Computed values

Compound & Case & Theory & Remark & ΔBE(O 1s) relative to the O mean in the defect-free film [eV] \\
\hline
amorphous InGaZnO4 (cooled at 270 K/ps) & O atom (neighbours Zn at 1.96 Å (which has 4 O), Zn at 2.02 Å (4 O), Zn at 2.06 Å (4 O), In at 2.22 Å (5 O)), defect-free, quenched sample 6 & LAK ΔSCF on r²SCAN geometries & not checked against measurements; a learned potential made the glass & 0.12 \\